Calculated properties

At the r2SCAN+SOC level, neutral B at an interstitial site (Bᵢ) in hexagonal BaPtCu (P6̄m2, #187) (supercell of 24 atoms) shows an electronic DOS in a window of about ±0.4 eV centered on the Fermi energy of 0.409 states/eV per atom.